Computed values

According to HSE06, the strontium indium phosphide SrIn<sub>2</sub>P<sub>2</sub> (P6<sub>3</sub>/mmc) has a K<sub>HSE06</sub> of 57 GPa, a shear modulus calculated with the HSE06 hybrid functional of 38 GPa and a Young's modulus E from the HSE06 hybrid functional of 94 GPa.

At the HSE06 level, PbCeV2O8 (I-4m2, tetragonal) shows a K<sub>HSE06</sub> of 114 GPa, a shear modulus calculated with the HSE06 hybrid functional of 36 GPa and a Young's modulus E from the HSE06 hybrid functional of 97 GPa.

According to HSE06+D3, the cesium silver zirconium telluride Cs<sub>2</sub>Ag<sub>2</sub>ZrTe<sub>4</sub> (C222) has a K<sub>HSE06</sub> of 24 GPa, a shear modulus calculated with the HSE06 hybrid functional of 14 GPa, a Young's modulus E from the HSE06 hybrid functional of 36 GPa, a Debye velocity of 1.73 km/s and a smallest directional shear modulus of 10.1 GPa.

According to HSE06, the strontium gallium oxide Sr<sub>3</sub>Ga<sub>2</sub>O<sub>6</sub> (P-1) has a K<sub>HSE06</sub> of 30 GPa, a shear modulus calculated with the HSE06 hybrid functional of 29 GPa and a Young's modulus E from the HSE06 hybrid functional of 65 GPa.